First-principles data

LiIrS₂ (space group P3̄m1) (temperature: 300) was studied in r2SCAN, where its four-phonon contribution to the total scattering rate of heat-carrying phonons at room temperature (BTE, r2SCAN) equals 9 % and its phonon mean free path at 50% cumulative lattice thermal conductivity at room temperature (BTE, r2SCAN) equals 40.8 nm.
ordered K₁.₅Na₁.₅As (space group P2₁/m) (temperature: 300) was studied in r²SCAN+rVV10, where its four-phonon contribution to the total scattering rate of heat-carrying phonons at room temperature (BTE, r2SCAN) equals 14 % and its phonon mean free path at 50% cumulative lattice thermal conductivity at room temperature (BTE, r2SCAN) equals 9.2 nm.
CdBeF₄ (space group I4₁/a) (temperature: 300) was studied in r2SCAN, where its four-phonon contribution to the total scattering rate of heat-carrying phonons at room temperature (BTE, r2SCAN) equals 9 % and its phonon mean free path at 50% cumulative lattice thermal conductivity at room temperature (BTE, r2SCAN) equals 15.4 nm.
Within r2SCAN, Ba2CaUO6 (space group P21/c) is found to have a four-phonon contribution to the total scattering rate of heat-carrying phonons at room temperature (BTE, r2SCAN) of 22 %.